Task: estimate the hybrid DFT (HSE06) result for Mg2ZnHg3O6 (C2/m) (remark: doubtful: it includes the strain energy of another functional's geometry).
Answer: formation energy -1.29 eV/atom

Task: estimate the hybrid DFT (HSE06) result for CoNi2Ga (No. 123) (under biaxial strain of -2% in the (001) plane).
Answer: density of states within about 0.2 eV of the Fermi level 0.345 states/eV per atom, spin polarisation near the Fermi level -23.06 %, largest spin moment on one atom 2.031 μB, energy relative to the unstrained cell 5.256 meV/atom and mean in-plane stress, positive in tension -3.485 GPa

Task: estimate the MGGAC result for Ca6SO2I6 (P-31m).
Answer: mean electron effective mass 0.79 m_e

Task: estimate the DFT (PBEsol) result for Co4PdCu (No. 174) (uniaxial strain ε = -0.8% along [11-20]).
Answer: lattice constant a 4.378 Å, lattice constant c 4.115 Å, density 9.925 g/cm³, mean distance to the nearest neighbour 2.485 Å, shortest distance from Co to its first shell of neighbours 2.464 Å and longest distance from Co to its first shell of neighbours 2.634 Å

Task: estimate the SOGGA11-X result for BiNS2Cl6 (No. 71).
Answer: calculated smallest direct gap 3.353 eV

Q: What does hybrid DFT (HSE06) give for Ac2La4O8IBr (I4/mmm)?
A: The calculated smallest direct gap is 4.085 eV.

Q: What does DFT (r2SCAN) give for Fe2Ni7 (No. 189) (under biaxial strain of +2.4% in the (10-10) plane)?
A: The lattice constant c is 2.505 Å, the density is 8.639 g/cm³, the mean distance to the nearest neighbour is 2.391 Å, the shortest distance from Fe to its first shell of neighbours is 2.351 Å, the longest distance from Fe to its first shell of neighbours is 2.550 Å and the strain normal to the (10-10) plane is -1.973 %.

Task: estimate the DFT (r2SCAN) result for Zr5Au3 (No. 123).
Answer: density of states within about 0.2 eV of the Fermi level 0.713 states/eV per atom, shear modulus (Hill average) 38.46 GPa, Young's modulus (Hill average) 105.0 GPa, elastic constant C11 178.0 GPa, elastic constant C12 92.81 GPa and elastic constant C13 119.2 GPa